[transition-state theory on r2SCAN-D4//PBE0-D3(BJ)] gas-phase reaction Hf(iPr)Cl3 → HfHCl3 + propene (remark: not checked against measurements; the saddle lies below the separated products): common logarithm of the unimolecular rate coefficient in the high-pressure limit (s⁻¹), 200 °C = -1.2, common logarithm of the unimolecular rate coefficient in the high-pressure limit (s⁻¹), 300 °C = 1.3, common logarithm of the unimolecular rate coefficient in the high-pressure limit (s⁻¹), 400 °C = 3.0
[transition-state theory on ωB97M(2)//PBE0-D3(BJ)] the gas-phase reaction PH2(OSiMe3) → PH + SiMe3(OH) (remark: not checked against measurements; the products need a change of spin): common logarithm of the unimolecular rate coefficient in the high-pressure limit (s⁻¹), 200 °C = -16.8, common logarithm of the unimolecular rate coefficient in the high-pressure limit (s⁻¹), 300 °C = -11.5, common logarithm of the unimolecular rate coefficient in the high-pressure limit (s⁻¹), 400 °C = -7.7
[transition-state theory on CCSD(T)//PBE0-D3(BJ)] the gas-phase reaction Se(iBu)2 → SeH(iBu) + Me2C=CH2 (remark: not checked against measurements): common logarithm of the unimolecular rate coefficient in the high-pressure limit (s⁻¹), 200 °C = -16.7, common logarithm of the unimolecular rate coefficient in the high-pressure limit (s⁻¹), 300 °C = -11.2, common logarithm of the unimolecular rate coefficient in the high-pressure limit (s⁻¹), 400 °C = -7.4
[transition-state theory on PBE0-D3(BJ)] gas-phase reaction ZnCl(NiPr2) → ZnCl(NHiPr) + propene (remark: not checked against measurements): common logarithm of the unimolecular rate coefficient in the high-pressure limit (s⁻¹), 200 °C = -15.8, common logarithm of the unimolecular rate coefficient in the high-pressure limit (s⁻¹), 300 °C = -10.7, common logarithm of the unimolecular rate coefficient in the high-pressure limit (s⁻¹), 400 °C = -7.2
[transition-state theory on PBE0-D3(BJ)//ωB97M-V] gas-phase reaction MoHI3 → MoI2 + HI (remark: not checked against measurements; the products need a change of spin): common logarithm of the unimolecular rate coefficient in the high-pressure limit (s⁻¹), 200 °C = -11.9, common logarithm of the unimolecular rate coefficient in the high-pressure limit (s⁻¹), 300 °C = -7.3, common logarithm of the unimolecular rate coefficient in the high-pressure limit (s⁻¹), 400 °C = -4.1
[transition-state theory on ωB97M-V//PBE0-D3(BJ)] gas-phase reaction Hf(NMe2)3(OiPr) → Hf(NMe2)3(OH) + propene (remark: not checked against measurements): common logarithm of the unimolecular rate coefficient in the high-pressure limit (s⁻¹), 200 °C = -16.7, common logarithm of the unimolecular rate coefficient in the high-pressure limit (s⁻¹), 300 °C = -11.4, common logarithm of the unimolecular rate coefficient in the high-pressure limit (s⁻¹), 400 °C = -7.6
[transition-state theory on CCSD(T)//PBE0-D3(BJ)] gas-phase reaction TaCl4(OiPr) → TaHCl4 + Me2CO (remark: not checked against measurements; the saddle lies below the separated products; a structure keeps a stray imaginary mode): common logarithm of the unimolecular rate coefficient in the high-pressure limit (s⁻¹), 200 °C = -6.2, common logarithm of the unimolecular rate coefficient in the high-pressure limit (s⁻¹), 300 °C = -2.8, common logarithm of the unimolecular rate coefficient in the high-pressure limit (s⁻¹), 400 °C = -0.4
[transition-state theory on PBE0-D3(BJ)] gas-phase reaction Mg(tBu)2 → MgH(tBu) + Me2C=CH2 (remark: not checked against measurements): common logarithm of the unimolecular rate coefficient in the high-pressure limit (s⁻¹), 200 °C = -0.2, common logarithm of the unimolecular rate coefficient in the high-pressure limit (s⁻¹), 300 °C = 2.3, common logarithm of the unimolecular rate coefficient in the high-pressure limit (s⁻¹), 400 °C = 4.1
[transition-state theory on CCSD(T)//PBE0-D3(BJ)] gas-phase reaction SnEt4 → SnHEt3 + C2H4 (remark: not checked against measurements): common logarithm of the unimolecular rate coefficient in the high-pressure limit (s⁻¹), 200 °C = -22.2, common logarithm of the unimolecular rate coefficient in the high-pressure limit (s⁻¹), 300 °C = -15.9, common logarithm of the unimolecular rate coefficient in the high-pressure limit (s⁻¹), 400 °C = -11.4
[transition-state theory on ωB97M-V//PBE0-D3(BJ)] gas-phase reaction InH2(NEt2) → InH2(NHEt) + C2H4 (remark: not checked against measurements): common logarithm of the unimolecular rate coefficient in the high-pressure limit (s⁻¹), 200 °C = -17.1, common logarithm of the unimolecular rate coefficient in the high-pressure limit (s⁻¹), 300 °C = -11.7, common logarithm of the unimolecular rate coefficient in the high-pressure limit (s⁻¹), 400 °C = -8.0
[transition-state theory on ωB97M-V//PBE0-D3(BJ)] gas-phase reaction BeEt2 → BeHEt + C2H4 (remark: not checked against measurements): common logarithm of the unimolecular rate coefficient in the high-pressure limit (s⁻¹), 200 °C = -2.7, common logarithm of the unimolecular rate coefficient in the high-pressure limit (s⁻¹), 300 °C = 0.0, common logarithm of the unimolecular rate coefficient in the high-pressure limit (s⁻¹), 400 °C = 1.9
[transition-state theory on ωB97M(2)//PBE0-D3(BJ)] the gas-phase reaction BiH2(SMe) → BiH + MeSH (remark: not checked against measurements; the products need a change of spin): common logarithm of the unimolecular rate coefficient in the high-pressure limit (s⁻¹), 200 °C = 0.0, common logarithm of the unimolecular rate coefficient in the high-pressure limit (s⁻¹), 300 °C = 2.3, common logarithm of the unimolecular rate coefficient in the high-pressure limit (s⁻¹), 400 °C = 4.0